DFT results

InGaZnO4 quenched into the amorphous state at 270 K ps⁻¹, Zn atom (bonded to 4 O; 3.76 Å from the defect) at interstitial H (charge -1; as H on metal; nearest metals Zn at 1.6 Å, Ga at 2.4 Å, Ga at 2.6 Å, Zn at 3.3 Å and Zn at 3.4 Å) / HSE06 on r2SCAN geometries (remark: such values missed their lab check; a learned potential made the glass; usually not the lowest form at this charge; includes a lasting rearrangement of the glass) / C_Q(⁶⁷Zn): -26.4 MHz